{"formula": "bare TiN(100) substrate compared with an amorphous Si3N4 substrate exposing 4.3 NH2 and 4.3 NH sites per nm²", "case": "initial uptake of tricarbonyl(1,3-cyclohexadiene)ruthenium after the inhibitor butanethiol (100 Pa; a full layer wherever it stays), under 10 Pa of precursor", "xc": "transition-state theory on optB88-vdW//r²SCAN+rVV10 (no better than guessing on published processes)", "remark": "r2SCAN+rVV10 missed its lab check on sticking probabilities; first steps on ideal surfaces, not a film's selectivity; one patch of a glass that a learned potential made; the slab has a lower form; this approach missed its lab check on selectivity; uptake on TiN(100) is rough", "log10 of the uptake rate on TiN(100) over that on Si3N4 at 150 °C": -51.8, "log10 of the uptake rate on TiN(100) over that on Si3N4 at 250 °C": -42.1, "log10 of the uptake rate on TiN(100) over that on Si3N4 at 350 °C": -35.5}